Relaxed structures from a DFT study of La on Zr's site next to P on Si's site in ZrSiO4 (I41/amd)

They can include metastable forms and reference structures, such as a clean host or a free molecule. Learned potentials proposed many of the starting structures, and made any amorphous part.

A periodic cell (LaO120PSi29Zr29, charge +1, net moment 1 μB), relaxed in HSE06:
180
Lattice="-9.9233 3.3078 -8.9489 3.3078 9.9233 8.9489 9.9233 -3.3078 -8.9489" pbc="T T T"
O 0.027 0.838 -16.078
O 1.222 3.281 -14.239
O 1.196 -0.034 -13.801
Zr 3.309 -0.01 -13.419
P 0.003 3.3 -13.327
O -3.366 2.093 -12.988
O 3.351 2.083 -12.999
O 0.005 4.492 -12.358
O 0.011 2.13 -12.328
Si -3.314 3.312 -11.921
Si 3.317 3.299 -11.926
O 2.078 0.005 -11.518
O 4.509 -0.021 -11.511
O 2.094 6.631 -11.499
O -2.081 3.305 -10.865
O 2.087 3.297 -10.865
O -4.521 3.321 -10.838
O 4.524 3.287 -10.843
Si 3.289 -0.02 -10.445
Zr -6.607 3.295 -10.443
Zr -0.001 3.316 -10.379
Si 3.311 6.626 -10.43
O 6.595 -1.207 -10.017
O -0.01 1.211 -10.026
O 6.577 1.214 -10.019
O 0.014 5.407 -10.042
O -3.327 1.235 -9.372
O 3.268 1.2 -9.38
O -3.264 5.398 -9.379
O 3.32 5.377 -9.388
O 3.315 7.824 -9.313
Zr 3.32 3.255 -8.966
Si 0.034 6.615 -8.957
Si 6.509 0.004 -8.939
Zr -3.323 3.321 -8.943
O -7.853 3.259 -8.56
O -5.419 3.316 -8.52
O -1.21 3.321 -8.528
O 1.216 3.309 -8.531
O 5.396 3.297 -8.518
O 1.182 -0.004 -7.877
O 5.271 -0.008 -7.898
O -1.178 6.622 -7.879
O 1.241 6.574 -7.878
O 5.398 6.607 -7.884
O 7.637 0.001 -7.794
Zr 3.248 -0.029 -7.459
Si -6.649 3.3 -7.462
Si 0.004 3.316 -7.451
Si 6.622 3.298 -7.455
Zr 3.345 6.46 -7.491
Zr -3.255 6.619 -7.47
O -3.321 2.119 -7.047
O 3.303 2.055 -7.047
O -3.303 4.539 -7.043
O 3.304 4.464 -7.044
O 3.067 8.386 -6.678
O 6.622 -2.094 -6.372
O -0.003 2.098 -6.392
O 6.612 2.09 -6.369
O -6.641 4.51 -6.375
O 0.016 4.536 -6.387
O 6.631 4.517 -6.386
O 0.026 8.713 -6.394
Si -3.315 3.326 -5.969
Si 3.315 3.251 -5.962
Zr -0.018 6.634 -5.973
Zr 6.639 6.606 -5.962
Zr 6.524 0.001 -5.944
Zr -6.529 6.607 -5.947
Si 3.263 9.802 -5.865
O 2.064 -0.014 -5.54
O 4.489 -0.012 -5.547
O 4.568 6.502 -5.537
O -4.493 6.612 -5.548
O -2.07 6.622 -5.54
O 2.143 6.66 -5.542
O 8.704 -0.034 -5.285
O -4.53 3.315 -4.894
O -2.097 3.324 -4.91
O 2.097 3.285 -4.908
O 4.528 3.285 -4.892
O 8.719 3.339 -4.88
O -2.101 9.917 -4.894
O 2.07 9.975 -4.812
Si 3.278 -0.012 -4.468
Zr -0.001 3.315 -4.499
Zr 6.624 3.309 -4.472
Si -3.287 6.619 -4.465
Si 3.385 6.6 -4.452
Zr -0.033 9.934 -4.459
O -0.006 1.22 -4.081
O 0.046 5.429 -4.079
O 0.011 7.847 -4.074
O 6.6 7.824 -4.053
O 6.583 1.218 -4.047
O 6.646 5.393 -4.049
O -6.578 7.83 -4.039
O -3.309 1.234 -3.389
O 3.299 1.204 -3.4
O -3.296 5.404 -3.399
O 3.291 5.386 -3.4
O 9.906 5.424 -3.404
O -3.311 7.834 -3.4
O 3.357 7.827 -3.404
Zr -3.313 3.318 -2.984
Zr 3.316 3.288 -2.985
Zr 9.929 3.366 -2.991
Si 0.017 6.637 -2.99
Si 6.616 6.609 -2.979
Zr -3.315 9.919 -2.979
Zr 3.298 9.887 -2.941
O -1.222 3.335 -2.628
O 1.228 3.318 -2.627
O 5.417 3.313 -2.562
O 7.852 3.296 -2.575
O -1.226 9.92 -2.564
O -5.402 9.954 -2.554
O 1.206 9.932 -2.543
O 1.215 -0.041 -1.969
O -1.214 6.648 -1.936
O 5.396 6.59 -1.912
O 7.829 6.627 -1.904
O 1.236 6.668 -1.925
Si 0.003 3.338 -1.572
Si 6.641 3.307 -1.498
Zr -3.296 6.613 -1.488
Zr 3.308 6.59 -1.472
Zr 9.905 6.634 -1.49
Si -0.016 9.933 -1.483
O 3.331 2.082 -1.072
O 3.339 4.505 -1.073
O 9.939 4.529 -1.076
O -3.317 8.704 -1.072
O 3.298 8.702 -1.071
O -3.297 11.134 -1.076
O -0.003 2.033 -0.612
O 0.008 4.589 -0.566
O 6.666 4.525 -0.43
O -0.018 8.723 -0.411
O 6.567 8.687 -0.428
Zr -0.009 0.024 -0.155
Si 3.411 3.294 0.006
Zr 0.002 6.635 -0.006
Zr 6.616 6.606 0.003
Si -3.304 9.92 -0.004
Si 3.281 9.92 -0.001
O -2.098 6.616 0.407
O 2.101 6.608 0.41
O 4.524 6.588 0.423
O 8.715 6.631 0.423
O 11.146 6.608 0.389
O 4.648 3.3 1.048
O -2.101 9.933 1.078
O 2.07 9.937 1.066
O 2.284 3.295 1.152
La -0.001 3.259 1.491
Si 3.306 6.599 1.495
Si 9.941 6.625 1.485
Zr -0.012 9.962 1.487
O 6.629 5.392 1.911
O 0.008 5.551 1.882
O 6.594 7.817 1.911
O 0.002 7.939 1.943
O 3.313 5.393 2.584
O 3.297 7.823 2.554
O -3.354 12.009 2.564
Si 6.607 6.605 2.984
Si 0.006 6.709 2.987
Zr 3.284 9.92 2.968
O -1.22 9.971 3.412
O 1.213 9.963 3.409
O 5.395 6.607 4.06
O 1.214 6.651 4.076
Zr 3.311 6.613 4.474
Si -0.002 9.956 4.476
O 3.294 8.701 4.852
O 6.617 8.698 5.55
Si 3.301 9.916 5.913
O 2.08 9.885 6.981

A periodic cell (LaO120PSi29Zr29), relaxed in HSE06:
180
Lattice="-9.9233 3.3078 -8.9489 3.3078 9.9233 8.9489 9.9233 -3.3078 -8.9489" pbc="T T T"
O -0.006 1.024 -16.023
O 1.224 3.308 -14.239
O 1.206 -0.044 -13.829
Zr 3.306 -0.007 -13.419
P -0.001 3.308 -13.337
O -3.351 2.092 -12.993
O 3.347 2.087 -12.995
O -0.002 2.124 -12.353
O 0.001 4.491 -12.353
Si -3.316 3.311 -11.924
Si 3.315 3.305 -11.924
O 2.072 0.007 -11.526
O 4.505 -0.009 -11.508
O 2.092 6.598 -11.518
O -2.082 3.311 -10.869
O 2.081 3.305 -10.869
O -4.523 3.318 -10.842
O 4.522 3.298 -10.842
Si 3.28 -0.005 -10.445
Zr -6.623 3.304 -10.435
Zr -0.001 3.308 -10.384
Si 3.31 6.6 -10.446
O 6.581 -1.203 -10.012
O -0.012 1.211 -10.041
O 6.576 1.219 -10.017
O 0.011 5.405 -10.041
O -3.314 1.241 -9.384
O 3.258 1.214 -9.379
O -3.259 5.401 -9.379
O 3.313 5.375 -9.384
O 3.309 7.808 -9.372
Si 0.027 6.616 -8.962
Zr 3.305 9.895 -8.965
Si 6.501 0.009 -8.937
Zr -3.319 3.328 -8.949
Zr 3.318 3.288 -8.949
O -7.827 3.296 -8.538
O -5.401 3.319 -8.519
O -1.211 3.311 -8.528
O 1.21 3.305 -8.528
O 5.4 3.297 -8.519
O 1.177 -0.002 -7.882
O 5.261 0.001 -7.898
O -1.178 6.617 -7.881
O 1.236 6.597 -7.887
O 5.403 6.6 -7.876
O 7.624 0.008 -7.789
Zr 3.24 -0.01 -7.459
Si -6.622 3.31 -7.452
Si 6.621 3.306 -7.452
Zr -3.241 6.626 -7.459
Zr 3.32 6.563 -7.467
Si -0.001 3.308 -7.447
O -3.32 2.126 -7.047
O 3.297 2.072 -7.039
O -3.298 4.543 -7.039
O 3.318 4.49 -7.047
O 3.309 8.569 -7.002
O 6.607 -2.095 -6.367
O -0.004 2.09 -6.384
O 6.61 2.097 -6.366
O -6.611 4.518 -6.366
O 0.003 4.525 -6.384
O 6.628 4.523 -6.382
O 0.011 8.708 -6.392
Si -3.312 3.331 -5.965
Si 3.311 3.284 -5.965
Zr 0.028 6.617 -5.964
Zr 6.615 6.616 -5.963
Si 3.305 9.8 -5.962
Zr 6.525 0.003 -5.944
Zr -6.526 6.613 -5.944
O 2.061 -0.008 -5.539
O 4.486 -0.003 -5.543
O -4.487 6.618 -5.543
O -2.062 6.624 -5.539
O 2.098 6.565 -5.537
O 4.536 6.56 -5.534
O 8.698 0 -5.29
O -4.525 3.32 -4.888
O -2.096 3.318 -4.905
O 2.095 3.297 -4.905
O 4.524 3.295 -4.888
O 8.716 3.352 -4.881
O -2.094 9.921 -4.894
O 2.095 9.873 -4.878
Si 3.275 -0.006 -4.465
Zr -0.001 3.308 -4.485
Zr 6.616 3.314 -4.47
Si -3.276 6.622 -4.465
Si 3.317 6.577 -4.472
Zr -0.007 9.921 -4.475
O -0.005 1.209 -4.054
O 0.004 5.407 -4.054
O 6.629 5.4 -4.051
O 0.013 7.836 -4.07
O 6.601 7.831 -4.051
O 6.575 1.22 -4.046
O -6.573 7.831 -4.045
O -3.31 1.236 -3.384
O 3.291 1.208 -3.395
O -3.293 5.408 -3.395
O 3.309 5.38 -3.384
O 9.909 5.426 -3.407
O -3.306 7.838 -3.4
O 3.321 7.805 -3.407
Zr -3.313 3.32 -2.98
Zr 3.312 3.296 -2.98
Zr 9.93 3.366 -2.993
Si 0.005 6.627 -2.987
Si 6.615 6.616 -2.979
Zr -3.308 9.923 -2.982
Zr 3.3 9.865 -2.993
O -1.227 3.31 -2.618
O 1.226 3.306 -2.618
O 5.418 3.316 -2.559
O 7.85 3.3 -2.577
O -5.399 9.924 -2.57
O -1.217 9.923 -2.57
O 1.214 9.941 -2.569
O 1.22 -0.049 -1.928
O 5.399 6.603 -1.907
O 7.831 6.628 -1.907
O -1.221 6.665 -1.928
O 1.229 6.66 -1.926
Si 0 3.308 -1.558
Si 6.642 3.313 -1.496
Zr -3.301 6.62 -1.486
Zr 3.307 6.594 -1.484
Zr 9.923 6.637 -1.484
Si -0.003 9.939 -1.497
O 3.347 2.089 -1.068
O 3.341 4.511 -1.064
O 9.933 4.527 -1.084
O -3.314 8.709 -1.074
O 3.297 8.704 -1.084
O -3.302 11.137 -1.074
O -0.001 2.019 -0.59
O 0 4.597 -0.59
O 6.668 4.531 -0.43
O -0.002 8.73 -0.424
O 6.562 8.7 -0.43
Si 3.421 3.299 0.012
Zr 0.002 6.644 -0.016
Zr 6.615 6.616 -0.001
Si -3.308 9.923 -0.001
Si 3.279 9.923 -0.013
O -2.098 6.627 0.411
O 2.1 6.62 0.409
O 4.525 6.6 0.425
O 8.705 6.632 0.425
O 11.13 6.611 0.409
O 4.662 3.307 1.051
O -2.097 9.939 1.073
O 2.07 9.942 1.062
O 2.299 3.299 1.16
La -0.001 3.308 1.478
Si 3.306 6.609 1.493
Si 9.925 6.622 1.493
Zr -0.013 9.976 1.482
O 6.632 5.402 1.911
O 0.005 5.592 1.874
O 6.598 7.829 1.911
O -0.002 7.97 1.947
O 3.315 5.403 2.582
O 3.295 7.831 2.557
O -3.321 12.016 2.567
Si 6.615 6.616 2.983
Si 0.002 6.739 2.987
Zr 3.279 9.922 2.985
O -1.23 9.979 3.415
O 1.208 9.974 3.412
O 5.401 6.618 4.055
O 1.212 6.665 4.071
Zr 3.314 6.618 4.474
Si -0.01 9.961 4.476
O 3.293 8.703 4.879
O 6.613 8.701 5.549
Si 3.302 9.912 5.962
O 2.078 9.879 7.023

A periodic cell (LaO120PSi29Zr29, charge -2), relaxed in HSE06:
180
Lattice="-9.9233 3.3078 -8.9489 3.3078 9.9233 8.9489 9.9233 -3.3078 -8.9489" pbc="T T T"
O 0.013 1.197 -16.006
O 1.119 3.312 -14.454
O 1.208 -0.032 -13.842
Zr 3.283 0.041 -13.41
Si -0.197 3.279 -13.365
O 3.279 2.121 -12.984
O -3.137 1.964 -12.948
P -2.288 3.169 -12.415
O 0.187 2.035 -12.321
O 0.128 4.527 -12.307
Zr 0.022 -0.001 -11.924
Si 3.304 3.334 -11.92
O 2.091 0.012 -11.492
O 4.519 0.044 -11.502
O 2.12 6.635 -11.51
O -2.089 3.258 -10.873
O 4.536 3.326 -10.88
O 2.131 3.325 -10.8
O -4.602 3.321 -10.676
Si 3.308 0.014 -10.43
Zr -6.504 3.32 -10.406
Zr 0.071 3.302 -10.398
Si 3.326 6.624 -10.434
O 6.575 -1.227 -10.082
O 6.591 1.218 -10.065
O 0.002 1.207 -9.999
O 0.056 5.389 -9.986
O -3.281 1.186 -9.37
O 3.303 1.226 -9.357
O 3.32 5.408 -9.364
O 3.299 7.833 -9.36
O -3.298 5.414 -9.297
Zr -3.432 3.306 -9.052
Si 6.588 -0.012 -9.02
Zr 3.318 3.318 -8.939
Si 0.007 6.618 -8.937
O -1.237 3.307 -8.587
O 5.394 3.321 -8.595
O -7.869 3.294 -8.498
O 1.2 3.293 -8.5
O -5.434 3.327 -8.402
O 7.811 -0.048 -7.978
O 1.216 0.006 -7.866
O 5.37 -0.039 -7.945
O -1.212 6.632 -7.87
O 1.216 6.607 -7.854
O 5.39 6.653 -7.891
Zr 3.291 0.006 -7.455
Si -0.068 3.298 -7.476
Si 6.619 3.322 -7.536
Zr 3.308 6.621 -7.453
Si -6.684 3.321 -7.408
Zr -3.333 6.603 -7.437
O -3.33 2.075 -7.039
O 3.278 2.097 -7.047
O -3.331 4.54 -7.013
O 3.266 4.521 -7.05
O 3.281 8.693 -7.031
O 6.594 2.021 -6.584
O 6.622 4.593 -6.554
O 6.6 -2.106 -6.405
O -0.077 2.079 -6.406
O -0.079 4.518 -6.406
O 0.021 8.694 -6.395
O -6.696 4.547 -6.347
Zr 6.594 -0.012 -6.117
Zr 0.003 0 -5.958
Si -3.348 3.301 -5.991
Si 3.181 3.31 -5.971
Zr -0.011 6.593 -5.977
Zr 6.616 6.637 -5.972
Si 3.309 9.917 -5.973
Zr -6.711 6.635 -5.931
O 8.709 0.001 -5.761
O 4.539 0.007 -5.571
O 4.511 6.61 -5.553
O 2.112 0.017 -5.54
O -4.561 6.634 -5.534
O -2.107 6.633 -5.547
O 2.084 6.591 -5.537
O 1.936 3.305 -4.952
O 8.903 3.24 -4.854
O -4.557 3.314 -4.903
O -2.14 3.293 -4.9
O -2.062 9.929 -4.899
O 2.099 9.937 -4.897
O 4.316 3.315 -4.847
Si 3.342 0.01 -4.466
Zr -0.064 3.296 -4.483
La 6.602 3.286 -4.469
Si -3.332 6.631 -4.485
Si 3.304 6.601 -4.47
Zr 0.018 9.871 -4.481
O 6.739 0.961 -4.109
O -0.017 1.212 -4.063
O -0.018 5.386 -4.066
O 6.621 5.577 -4.096
O 0.023 7.805 -4.07
O -6.634 7.853 -4.041
O 6.621 7.95 -4.007
O -3.324 1.208 -3.426
O 3.307 1.226 -3.401
O -3.315 5.409 -3.422
O 3.293 5.397 -3.384
O 9.921 5.394 -3.399
O -3.305 7.845 -3.407
O 3.314 7.821 -3.403
Si 0.008 0.003 -2.98
Zr -3.337 3.305 -3.018
Zr 3.277 3.295 -2.952
Zr 9.958 3.279 -2.968
Si 0.009 6.596 -2.992
Si 6.617 6.716 -2.973
Zr -3.281 9.95 -2.973
O -1.248 3.301 -2.566
O 1.184 3.312 -2.579
O -5.376 9.928 -2.55
O -1.194 9.884 -2.574
O 1.244 9.867 -2.552
O 5.32 3.321 -2.385
O 7.905 3.29 -2.393
O 1.202 -0.003 -1.904
O -1.211 6.612 -1.938
O 1.219 6.609 -1.914
O 5.402 6.646 -1.9
O 7.829 6.646 -1.897
Si -0.022 3.307 -1.502
Zr -3.301 6.625 -1.527
Zr 3.315 6.612 -1.488
Zr 9.926 6.601 -1.508
Si 0.015 9.906 -1.497
Si 6.614 3.309 -1.425
O 9.97 4.528 -1.053
O -3.295 8.71 -1.069
O 3.331 8.699 -1.063
O -3.303 11.132 -1.083
O 3.234 2.107 -1.039
O 3.251 4.546 -1.037
O -0.003 2.091 -0.435
O -0.011 4.528 -0.441
O 6.613 4.542 -0.368
O -0.006 8.691 -0.422
O 6.604 8.717 -0.416
Zr 0.015 0.003 -0.021
Si 3.29 3.321 0.022
Zr 0.011 6.614 -0.006
Zr 6.622 6.612 0.01
Si -3.307 9.932 -0.001
Si 3.308 9.911 0.009
O -2.08 6.61 0.353
O 2.111 6.644 0.424
O 4.539 6.608 0.418
O 8.712 6.6 0.414
O 11.141 6.626 0.404
O 2.081 3.327 1.109
O 4.502 3.311 1.09
O 2.096 9.89 1.079
O -2.088 9.97 1.062
Zr 0.003 3.304 1.48
Si 3.33 6.622 1.494
Si 9.932 6.6 1.477
Zr -0.001 9.932 1.482
O 0.067 5.417 1.87
O 6.625 5.409 1.926
O 0.019 7.832 1.905
O 6.628 7.839 1.913
O 3.331 5.407 2.565
O 3.372 7.844 2.555
O -3.36 12.026 2.603
Si 0.118 6.61 2.97
Si 6.64 6.624 2.988
O -1.212 9.92 3.387
O 1.22 9.901 3.402
O 1.353 6.653 4.009
O 5.434 6.627 4.066
Zr 3.355 6.631 4.482
Si -0.003 9.907 4.465
O 3.33 8.717 4.888
O 6.649 8.7 5.525
O 2.078 9.927 7.018

A periodic cell (LaO120PSi29Zr29, charge +1, net moment 1 μB), relaxed in DD-r2SCAN (25.7% exact exchange):
180
Lattice="-9.8774 3.2925 -8.9279 3.2925 9.8774 8.9279 9.8774 -3.2925 -8.9279" pbc="T T T"
O 0.032 0.843 -16.04
O 1.217 3.266 -14.198
O 1.192 -0.02 -13.767
Zr 3.297 -0.006 -13.384
P 0.002 3.287 -13.293
O -3.352 2.085 -12.951
O 3.335 2.075 -12.961
O 0.009 2.121 -12.301
O 0.003 4.476 -12.333
Si -3.3 3.3 -11.891
Si 3.301 3.287 -11.896
O 2.065 0.006 -11.483
O 4.488 -0.018 -11.476
O 2.081 6.603 -11.462
O -4.502 3.31 -10.815
O -2.071 3.293 -10.844
O 2.073 3.285 -10.844
O 4.502 3.275 -10.82
Si 3.272 -0.019 -10.418
Zr -6.577 3.284 -10.418
Zr -0.003 3.304 -10.351
Si 3.293 6.598 -10.4
O 6.563 -1.2 -9.987
O -0.011 1.209 -9.994
O 6.543 1.213 -9.989
O 0.011 5.385 -10.012
O -3.314 1.236 -9.353
O 3.25 1.196 -9.361
O -3.247 5.375 -9.36
O 3.302 5.352 -9.366
O 3.297 7.79 -9.289
Si 6.477 0.007 -8.917
Zr 3.303 3.24 -8.943
Zr -3.309 3.311 -8.919
Si 0.032 6.589 -8.936
O -7.82 3.246 -8.534
O -5.395 3.305 -8.492
O -1.207 3.309 -8.501
O 1.21 3.297 -8.504
O 5.369 3.283 -8.491
O 1.175 -0.002 -7.861
O 5.244 -0.005 -7.882
O 1.238 6.549 -7.869
O -1.171 6.595 -7.861
O 5.366 6.582 -7.867
O 7.6 0.006 -7.78
Zr 3.321 6.425 -7.466
Zr 3.231 -0.028 -7.438
Si -6.621 3.289 -7.443
Si 0.002 3.303 -7.432
Si 6.589 3.287 -7.435
Zr -3.236 6.592 -7.447
O 3.286 2.044 -7.022
O -3.308 2.113 -7.024
O 3.29 4.441 -7.023
O -3.288 4.523 -7.018
O 3.057 8.386 -6.679
O 6.592 -2.08 -6.361
O -0.005 2.089 -6.381
O 6.581 2.083 -6.356
O -6.613 4.494 -6.364
O 0.016 4.519 -6.375
O 6.596 4.502 -6.374
O 0.03 8.676 -6.381
Si -3.301 3.315 -5.952
Zr -0.003 6.604 -5.954
Zr 6.495 0.004 -5.929
Si 3.298 3.235 -5.945
Zr -6.5 6.58 -5.932
Zr 6.6 6.579 -5.946
Si 3.251 9.791 -5.84
O 2.052 -0.012 -5.519
O 4.468 -0.009 -5.527
O 4.536 6.487 -5.52
O -4.472 6.586 -5.527
O -2.056 6.597 -5.519
O 2.127 6.631 -5.535
O 8.662 -0.034 -5.266
O -4.512 3.304 -4.886
O -2.087 3.311 -4.901
O 2.085 3.272 -4.9
O 4.506 3.272 -4.883
O 8.675 3.328 -4.871
O -2.093 9.874 -4.885
O 2.058 9.939 -4.804
Si 3.261 -0.01 -4.456
Zr -0.002 3.305 -4.487
Zr 6.591 3.297 -4.459
Si -3.269 6.592 -4.453
Si 3.346 6.57 -4.447
Zr -0.038 9.89 -4.446
O -0.008 1.219 -4.065
O 0.039 5.404 -4.058
O 0.014 7.815 -4.056
O 6.553 1.216 -4.031
O 6.609 5.372 -4.034
O -6.549 7.799 -4.022
O 6.565 7.794 -4.036
O -3.297 1.233 -3.384
O 3.283 1.202 -3.395
O -3.282 5.382 -3.394
O 3.274 5.364 -3.394
O 9.857 5.401 -3.4
O -3.297 7.803 -3.394
O 3.329 7.795 -3.404
Zr -3.299 3.307 -2.975
Zr 3.3 3.279 -2.976
Zr 9.881 3.353 -2.982
Si 0.014 6.609 -2.98
Si 6.581 6.583 -2.97
Zr -3.303 9.876 -2.969
Zr 3.28 9.843 -2.927
O -1.219 3.323 -2.615
O 1.223 3.308 -2.614
O 7.815 3.285 -2.562
O -1.224 9.877 -2.55
O 5.39 3.301 -2.548
O -5.379 9.913 -2.538
O 1.199 9.891 -2.529
O 1.209 -0.039 -1.969
O -1.212 6.626 -1.933
O 1.228 6.641 -1.922
O 5.367 6.565 -1.91
O 7.791 6.6 -1.904
Si 0.002 3.329 -1.568
Si 6.61 3.296 -1.492
Zr -3.282 6.587 -1.482
Zr 3.29 6.562 -1.471
Zr 9.857 6.607 -1.486
Si -0.019 9.892 -1.477
O 3.315 2.074 -1.062
O 3.325 4.488 -1.064
O 9.891 4.513 -1.068
O -3.307 8.667 -1.061
O 3.281 8.663 -1.062
O -3.285 11.087 -1.065
O -0.004 2.029 -0.615
O 0.005 4.575 -0.569
O 6.636 4.509 -0.431
O 6.536 8.648 -0.429
O -0.021 8.688 -0.412
Zr -0.01 0.028 -0.16
Si 3.397 3.282 0.008
Zr 0.001 6.611 -0.003
Zr 6.583 6.577 0.005
Si -3.294 9.879 0
Si 3.264 9.876 0.002
O -2.089 6.591 0.414
O 2.088 6.581 0.416
O 4.503 6.56 0.429
O 8.673 6.603 0.429
O 11.097 6.581 0.396
O 4.629 3.287 1.043
O 2.275 3.284 1.145
O -2.095 9.891 1.073
O 2.056 9.894 1.061
La -0.002 3.253 1.488
Si 3.289 6.571 1.493
Si 9.895 6.598 1.483
Zr -0.017 9.922 1.486
O 6.597 5.37 1.915
O 0.007 5.531 1.886
O 6.561 7.784 1.915
O -0.001 7.909 1.947
O 3.28 7.79 2.544
O 3.295 5.37 2.575
O -3.343 11.957 2.556
Si 6.574 6.577 2.98
Si 0.004 6.684 2.983
Zr 3.265 9.877 2.963
O -1.22 9.93 3.411
O 1.204 9.922 3.408
O 5.367 6.58 4.049
O 1.207 6.624 4.065
Zr 3.294 6.586 4.466
Si -0.006 9.914 4.467
O 3.275 8.663 4.847
O 6.586 8.66 5.534
Si 3.284 9.874 5.899
O 2.067 9.841 6.96

A periodic cell (LaO120PSi29Zr29), relaxed in DD-r2SCAN (25.7% exact exchange):
180
Lattice="-9.8774 3.2925 -8.9279 3.2925 9.8774 8.9279 9.8774 -3.2925 -8.9279" pbc="T T T"
O -0.006 1.018 -15.98
O 1.221 3.292 -14.2
O 1.202 -0.044 -13.801
Zr 3.291 -0.006 -13.387
P 0 3.292 -13.305
O -3.335 2.081 -12.957
O 3.331 2.076 -12.959
O -0.002 2.113 -12.33
O 0.002 4.472 -12.33
Si -3.3 3.296 -11.896
Si 3.3 3.289 -11.896
O 2.062 0.008 -11.493
O 4.485 -0.009 -11.475
O 2.082 6.567 -11.485
O -4.502 3.303 -10.821
O -2.07 3.295 -10.849
O 2.07 3.289 -10.849
O 4.503 3.282 -10.821
Si 3.265 -0.005 -10.42
Zr -6.592 3.288 -10.41
Zr 0 3.292 -10.358
Si 3.296 6.568 -10.421
O 6.551 -1.199 -9.984
O -0.012 1.206 -10.012
O 6.544 1.214 -9.989
O 0.012 5.379 -10.012
O -3.299 1.237 -9.366
O 3.243 1.209 -9.362
O 3.299 5.348 -9.366
O -3.242 5.376 -9.362
O 3.294 7.772 -9.354
Si 6.47 0.009 -8.916
Zr -3.303 3.313 -8.927
Zr 3.303 3.272 -8.927
Si 0.028 6.586 -8.94
Zr 3.29 9.848 -8.942
O -7.791 3.281 -8.513
O -5.375 3.304 -8.493
O -1.206 3.296 -8.502
O 1.207 3.289 -8.502
O 5.375 3.281 -8.493
O 1.172 -0.002 -7.867
O 5.236 0.001 -7.885
O -1.172 6.587 -7.867
O 1.233 6.566 -7.873
O 5.378 6.569 -7.862
O 7.588 0.009 -7.777
Zr 3.225 -0.011 -7.441
Si -6.591 3.295 -7.434
Si 0 3.292 -7.429
Si 6.592 3.29 -7.434
Zr 3.306 6.531 -7.448
Zr -3.225 6.596 -7.441
O -3.304 2.116 -7.025
O 3.282 2.061 -7.017
O -3.282 4.524 -7.017
O 3.304 4.469 -7.025
O 3.294 8.528 -6.979
O 6.578 -2.084 -6.356
O -0.003 2.079 -6.373
O 6.581 2.087 -6.355
O -6.581 4.498 -6.355
O 0.003 4.505 -6.373
O 6.598 4.503 -6.371
O 0.012 8.666 -6.381
Si -3.297 3.317 -5.95
Si 3.297 3.268 -5.95
Zr 6.498 0.003 -5.93
Zr -6.498 6.582 -5.93
Zr 0.028 6.587 -5.949
Zr 6.585 6.585 -5.949
Si 3.29 9.754 -5.946
O 2.051 -0.009 -5.52
O 4.468 -0.003 -5.525
O 2.089 6.534 -5.519
O 4.517 6.528 -5.516
O -4.467 6.588 -5.525
O -2.051 6.594 -5.52
O 8.657 0 -5.272
O -4.505 3.305 -4.881
O -2.085 3.303 -4.898
O 2.085 3.282 -4.898
O 4.505 3.28 -4.881
O 8.675 3.336 -4.873
O 2.085 9.828 -4.87
O -2.083 9.875 -4.887
Si 3.261 -0.007 -4.455
Zr 0 3.292 -4.474
Zr 6.587 3.299 -4.459
Si 3.302 6.547 -4.461
Si -3.261 6.592 -4.455
Zr -0.007 9.875 -4.464
O 0.015 7.801 -4.055
O -0.004 1.204 -4.039
O 6.546 1.216 -4.031
O 0.004 5.38 -4.039
O 6.6 5.374 -4.036
O -6.543 7.796 -4.029
O 6.57 7.796 -4.036
O -3.294 1.231 -3.381
O 3.277 1.203 -3.393
O -3.277 5.382 -3.393
O 3.294 5.354 -3.381
O 9.863 5.4 -3.404
O -3.291 7.803 -3.396
O 3.307 7.77 -3.404
Zr -3.297 3.304 -2.973
Zr 3.298 3.28 -2.973
Zr 9.885 3.349 -2.985
Si 0.006 6.597 -2.979
Si 6.585 6.585 -2.971
Zr 3.285 9.821 -2.985
Zr -3.292 9.877 -2.974
O -1.222 3.295 -2.607
O 1.222 3.29 -2.607
O 7.816 3.284 -2.565
O -5.373 9.878 -2.558
O -1.212 9.876 -2.558
O 1.21 9.896 -2.557
O 5.392 3.301 -2.547
O 1.216 -0.051 -1.928
O -1.216 6.636 -1.928
O 1.225 6.631 -1.926
O 5.373 6.572 -1.907
O 7.797 6.598 -1.908
Si 0 3.292 -1.555
Si 6.612 3.297 -1.492
Zr -3.285 6.589 -1.483
Zr 3.292 6.564 -1.481
Zr 9.878 6.606 -1.481
Si -0.003 9.894 -1.493
O 3.333 2.078 -1.061
O 3.327 4.491 -1.056
O 9.888 4.507 -1.076
O -3.299 8.668 -1.065
O 3.282 8.662 -1.076
O -3.286 11.087 -1.065
O 0 2.008 -0.595
O 0 4.577 -0.595
O 6.639 4.512 -0.434
O -0.001 8.69 -0.426
O 6.531 8.658 -0.434
Si 3.407 3.284 0.011
Zr 0.002 6.614 -0.015
Zr 6.585 6.585 0
Si -3.292 9.877 0
Si 3.264 9.876 -0.012
O -2.086 6.596 0.415
O 2.09 6.59 0.414
O 4.505 6.569 0.43
O 8.665 6.601 0.43
O 11.081 6.58 0.414
O 4.642 3.291 1.043
O -2.085 9.893 1.065
O 2.06 9.896 1.055
O 2.289 3.284 1.151
La 0 3.292 1.475
Si 3.29 6.578 1.49
Si 9.88 6.592 1.49
Zr -0.013 9.931 1.48
O 6.602 5.376 1.912
O 0.006 5.567 1.876
O 6.568 7.794 1.912
O -0.001 7.934 1.948
O 3.28 7.796 2.547
O 3.3 5.376 2.572
O -3.306 11.959 2.556
Si 6.585 6.585 2.976
Si 0.003 6.708 2.981
Zr 3.264 9.876 2.979
O -1.224 9.934 3.412
O 1.204 9.929 3.409
O 5.375 6.587 4.041
O 1.208 6.634 4.058
Zr 3.299 6.587 4.464
Si -0.01 9.915 4.467
O 3.278 8.661 4.873
O 6.584 8.66 5.532
Si 3.287 9.866 5.949
O 2.068 9.831 7.002
